Computed values

| Formula | Symmetry | Functional | Result |
|---|---|---|---|
| Ca3Cu2 | R-3 | r2SCAN | density 3.05 g/cm³; cohesive energy Ec 2.88 eV/atom; Fermi-level density of states 0.582 per eV per atom |
| Al3Si2C2N3(11-20) | R3m | r2SCAN | VBM depth below vacuum 4.75 eV |
| Zr2SiO6 | I41/a | r2SCAN | net magnetic moment μ 0.00 μB/atom |
| SrLaCuZnSi2(10-12) | P3m1 | r2SCAN | surface energy per unit area 1.04 J/m2 |